{"formula": "Cu(hfac)(cod) adsorbed on Al-terminated θ-CuAl2(001) precovered with 21.9 Cu per nm²", "case": "1.83 nm² cell, cod: 1,5-cyclooctadiene, hfac: hexafluoroacetylacetonate", "xc": "r2SCAN+rVV10//rev-vdW-DF2", "remark": "the same calculation in rev-vdW-DF2 missed its lab check on clean surfaces; the surface itself rearranges; the layer rearranges into a lower form than its reference; an adsorbed state may be short-lived; it may split as it lands; a bond is so stretched that an adsorbate may be little more than its pieces; the layer is metastable; the clean surface was searched harder than the layer", "shift in adsorption energy vs. the clean surface (positive if weaker) [eV]": 0.54}
{"formula": "Ge(001) with an overlayer of HfO2", "case": "Hf atom (bonded to 7 O at 1.97 to 2.82 Å and 1 Cl at 3.03 Å; bonded to the added Cl; 2.0 Å into the amorphous HfO2 from the interface) at a Ge dangling bond (backed by three Ge) with added Cl (charge 0; 0.2 Å into the amorphous HfO2 from the interface) in a stack", "xc": "HSE06 ΔSCF", "remark": "atoms' shifts narrowly missed their lab check; one small model of the interface; includes a wider rearrangement of the stack; the frozen core made Hf's shifts 21% too large in test molecules", "change in the same atom's Hf 4f binding energy on introducing the defect [eV]": 0.13}
{"formula": "GaN(0001), with OH on three in four of the top Ga atoms and H2O on the rest, after adsorbing 1.9 HF per nm²", "case": "1.05 nm² cell", "xc": "HSE06//r2SCAN+rVV10", "remark": "a rebuilt layer, which a real surface needn't reach; the polar slab has an unscreened field; the starting surface has a lower form", "E_CBM − E_vac for the slab's top half [eV]": -3.08}
{"formula": "amorphous In-Zn-O with In:Zn = 2:1", "case": "Zn atom (neighbours O at 2.00, 2.03, 2.10 and 2.13 Å; H at 1.91 Å; nearest metal In at 2.97 Å; 1.91 Å from the defect) at interstitial H (charge -1; as H on metal; nearest metals Zn at 1.9 Å, In at 2.0 Å, Zn at 2.1 Å, Zn at 2.8 Å and In at 3.3 Å)", "xc": "DFT (r2SCAN)", "remark": "not checked against measurements; a learned potential made the glass; usually not the lowest form at this charge; without the cell's charged background, about 0.2 eV higher per unit of positive charge; with the core hole its sign may differ", "initial-state ΔBE(Zn 1s) vs. the Zn mean in the defect-free film [eV]": 0.04, "Zn 1s binding energy shift without final-state effects, relative to the same atom in the absence of the defect [eV]": -0.21}
{"formula": "the aqueous cleavage of the Si-N bond of Si(NH2)2(OH)-NHSiH3 (a cluster model of silicon nitride) by HF2⁻", "case": "4 further explicit waters, etchant at 1 mol/L, associative path", "xc": "ωB97M-V/C-PCM//B3LYP-D4", "remark": "this method missed its lab check", "Gibbs energy ΔG of the post-reactive complex relative to the reactants at infinite separation (25 °C) [kJ/mol]": -9.1}
{"formula": "amorphous In-Ga-Zn oxide (In:Ga:Zn = 2:1:1)", "case": "In atom (bonded to 7 O; 3.69 Å from the defect) at an O vacancy (charge 0; the missing O was bonded to 1 In and 2 Ga; nearest metals Ga at 1.1 Å, Ga at 1.7 Å, In at 2.6 Å, In at 3.0 Å and Zn at 3.3 Å)", "xc": "LAK on r2SCAN geometries", "remark": "such values missed their lab check, which had only other elements; a learned potential made the glass", "¹¹⁵In NQCC (C_Q) [MHz]": 226}
{"formula": "single Ta adatom on monolayer h-BN under 1.5% of biaxial tension", "xc": "r2SCAN+rVV10", "remark": "this method missed its lab check on metal adatoms; the program warned about an electronic state; functionals disagree on its spin", "adsorption energy referenced to the isolated gas-phase atom (negative if bound) [eV]": -0.884}
{"formula": "HfB2", "sg": "P6/mmm", "case": "Na migration by the vacancy mechanism, on Hf's site, paired with a vacancy of Hf", "xc": "optB86b-vdW on r2SCAN geometries", "remark": "not checked against measurements; may not be converged with the cell's size", "solute–vacancy binding energy (positive = attractive) [eV]": -0.51}
{"formula": "Pb2ZrTiO6", "sg": "R3m", "case": "Rh on Pb's site, on the 3a site with 9 O neighbours at a mean 2.77 Å", "xc": "DFT (r2SCAN)", "distance between Rh and its nearest neighbor O in the +4 charge state [Å]": 1.89, "Rh off-site displacement, q = +4 [Å]": 1.69, "distance between Rh and its nearest neighbor O in the +2 charge state [Å]": 1.93, "Rh off-site displacement, q = +2 [Å]": 1.17, "distance between Rh and its nearest neighbor O in the +1 charge state [Å]": 1.93, "Rh off-site displacement, q = +1 [Å]": 0.86}
{"formula": "monoclinic gallium oxide", "case": "Ca dopant on a Ga site, charge state 0, total spin 1/2, Ga site with CN = 6 (avg. Ga–O 2.00 Å), point group ≈ C1", "xc": "PBEsol on HSE06 geometries", "spin population summed over all Ca atoms [electrons]": 0.00, "spin population summed over all Ga atoms [electrons]": -0.01, "spin population summed over all O atoms [electrons]": 1.02}
{"formula": "lone Mn adatom on biaxially stretched graphene (3% tensile strain)", "xc": "transition-state theory on r2SCAN+rVV10", "remark": "this method missed its lab check on barriers", "site-to-site jump frequency per path along the easiest direction at 25 °C [s⁻¹]": 1.9e+10, "site-to-site jump frequency per path along the easiest direction at 100 °C [s⁻¹]": 5.2e+10}
{"formula": "GaN (wurtzite), Sr content 4.17% and Ge content 4.17% of cation sites", "case": "fully relaxed, single Ga44Sr2Ge2N48 SQS", "xc": "r2SCAN+rVV10", "remark": "not checked against measurements", "unit-cell parameter a [Å]": 3.206, "lattice constant c [Å]": 5.215}
{"formula": "Co2Si", "sg": "Pnma", "case": "randomly placed Si atoms on Co sites, 12.0 per 100 lattice sites, or 18% of the Co sites, begun with parallel moments, atoms at rest, averaged over directions, two spin channels in parallel", "xc": "r2SCAN + Kubo-Greenwood on PBEsol geometries", "remark": "spin mixing could raise it; the host has few or slow carriers, so it may be off severalfold; any ferromagnetism of this host is weak, and may not be real; a cell changed shape, which a film might not allow; this functional tends to overestimate metals' moments", "residual resistivity ρ_0 [μΩ cm]": 206, "residual resistivity per unit defect concentration [μΩ cm per % of sites]": 17}
{"formula": "the aqueous cleavage of the Ge-H bond of GeH3-H by water (helped by NH3)", "case": "3 further explicit waters, etchant at 1 mol/L, direct path with no adduct", "xc": "ωB97M-V/SMD//B3LYP-D4", "remark": "this method missed its lab check; ωB97M-V's barriers for Ge and SiGe are far above those from measured etch rates", "free energy of activation ΔG_act (25 °C, max. rise from reactants or any prior minimum) [kJ/mol]": 151.0, "log10 k (Eyring, per bond, k in s⁻¹, 25 °C, 1 M etchant)": -13.7, "decimal logarithm of the second-order Eyring rate coefficient per bond in dm³ mol⁻¹ s⁻¹ at 25 °C and infinite dilution": -13.7}
{"formula": "wurtzite aluminum nitride", "sg": "#186", "case": "Sb dopant on a N site, charge +3, spin 3/2, about C3v symmetry, nucleus: Al with 4 N at 1.85 to 1.91 Å, 4.93 Å from the atom with the most spin, mean of 6 alike", "xc": "r2SCAN on HSE06 geometries", "remark": "the ground state is unsure; the isotropic part lacks core polarization", "isotropic hyperfine parameter a for ²⁷Al [MHz]": 2.77, "²⁷Al dipolar hyperfine coupling b (A_∥ = a_iso + 2b) [MHz]": 0.73}
{"formula": "fluorinated α-Al2O3(0001), with 15.3 F per nm²", "case": "ligand transfer F* + SiFCl3 → Cl* + SiF2Cl2, which hands Cl to a top Al atom (originally bonded to 3 O and 3 F), 1.37 nm² cell", "xc": "r2SCAN+rVV10", "remark": "not checked against measurements", "ΔE_ads before reaction (negative if bound) [eV]": -0.30, "E_rxn for the most stable form of the surface found, isolated reactants to isolated products [eV]": 0.60}
{"formula": "N_O in amorphous Ga-Zn oxide (Ga:Zn = 1:5)", "case": "at the oxygen site with four zinc nearest neighbours at 1.85, 1.94, 2.02 and 2.44 Å prior to defect formation", "xc": "hybrid DFT (HSE06)", "remark": "a learned potential made the glass; not checked against measurements, and a related check on crystals missed; a single hole may be bound too weakly; one site in one model; includes a lasting rearrangement of the glass", "(+/0) thermodynamic transition level below the conduction band edge [eV]": 0.69, "(+/0) thermodynamic transition level above the valence band edge [eV]": 1.86}
{"formula": "ordered GeSe0.25S0.75", "sg": "#2", "case": "O dopant on a S site, ordered compound, not a random alloy, Wyckoff site 2i, 3 × Ge at d_avg = 2.43 Å", "xc": "r2SCAN+rVV10", "distance between O and its nearest neighbor Ge in the -2 charge state [Å]": 1.86, "O off-site displacement, q = -2 [Å]": 0.68}
{"formula": "a shorted capacitor of polar (Pca21) Hf0.5Zr0.5O2 (111) between Ru(0001) electrodes", "case": "6 cation planes thick, ordered alloy, hcp Ru strained to fit the film, single domain, polarization counted from cubic fluorite, with Ga in place of all the outermost cations and 1/2 O removed for each outermost cation at its top interface, at the top electrode", "xc": "PBEsol on r2SCAN+rVV10 geometries", "remark": "the same calculation in r2SCAN+rVV10 missed its lab check; an interface reacted; includes any change in the interface's bonding", "Δφ_Bn on switching P from pointing toward the electrode to pointing away from it [eV]": -0.46}
{"formula": "wurtzite BeO", "sg": "P63mc", "case": "vacancy of O, net spin 1 μB at charge +1 and 0 μB at charge 0", "xc": "DFT (r2SCAN)", "remark": "such values missed their lab check", "FWHM at 0 K of the luminescence from electron capture by a centre of charge +1 [eV]": 0.91, "emission linewidth at 0 K for hole capture by the 0 charge state [eV]": 0.96}
{"formula": "niobium disilicide", "sg": "#180", "case": "Ga diffusion via vacancies, occupying the Si lattice site, associated with a missing Si atom", "xc": "PBEsol on r2SCAN geometries", "remark": "the same calculation in r2SCAN missed its lab check", "activation energy for diffusion with a frozen-in vacancy concentration [eV]": 0.72}
{"formula": "polar orthorhombic (Pca21) ZrO2 with Eu on 6.25% of the cation sites and compensating vacancies on 1.56% of the O sites", "case": "stress-free, one quasi-random Zr30Eu2O63 cell, single domain, axis 1 the long one and 3 along the polarization as counted from fluorite", "xc": "DFT (PBEsol)", "remark": "not checked against measurements", "elastic stiffness constant C11 [GPa]": 341, "elastic stiffness constant C22 [GPa]": 366, "elastic stiffness constant C33 [GPa]": 369, "elastic stiffness constant C23 [GPa]": 131, "elastic stiffness constant C13 [GPa]": 117, "elastic stiffness constant C12 [GPa]": 144}
{"formula": "XeF2 on pristine rutile-type TiO2(110)", "case": "coverage 0.87 per nm², reacted: split into Xe (on Ti) and 2 × F (on Ti), 2 Xe-F bonds opened", "xc": "HSE06-D3//r2SCAN+rVV10", "remark": "not checked against measurements; depends on the slab's thickness; other products may be lower", "reactive adsorption energy from the gas (negative if exothermic) [eV]": -0.46}
{"formula": "amorphous In-Ga-Zn oxide (In:Ga:Zn = 2:3:1)", "case": "O atom (bonded to 1 In, 1 Ga and 1 Zn; 3.01 Å from the defect) at an O vacancy (charge 0; the missing O was bonded to 3 In; nearest metals In at 1.4 Å, In at 2.1 Å, In at 2.2 Å, Ga at 3.1 Å and Zn at 3.3 Å)", "xc": "LAK on r2SCAN geometries", "remark": "such values missed their lab check; a learned potential made the glass", "C_Q (e²qQ/h) of ¹⁷O [MHz]": 2.35}